trigonal ordered Cd0.5Zn0.5S [P3m1, trigonal]
functional: TPSS
remark: doubtful: it includes the strain energy of another functional's geometry
structural energy difference relative to the P63mc form: -0.32 meV per atom

monoclinic BaPdO3 [C2/m, monoclinic]
functional: OFR2
structural energy difference relative to the P63mc form: -0.62 meV per atom

hexagonal CaAuAs [P-62m, hexagonal]
functional: r²SCAN
remark: doubtful: it includes the strain energy of another functional's geometry
structural energy difference relative to the P63mc form: 64.38 meV per atom